{"formula": "tantalum pentoxide (100) on a ruthenium(0001) substrate", "xc": "r2SCAN+rVV10", "remark": "an idealized interface; this method failed its lab check", "high-frequency (clamped-ion) inverse interface capacitance [m²/F]": -1.8, "additional equivalent oxide thickness (EOT) with clamped ions [Å]": -0.6}
{"formula": "film of titanium aluminide (101) on lithium oxide (111)", "xc": "r2SCAN+rVV10", "interfacial separation [Å]": 2.72}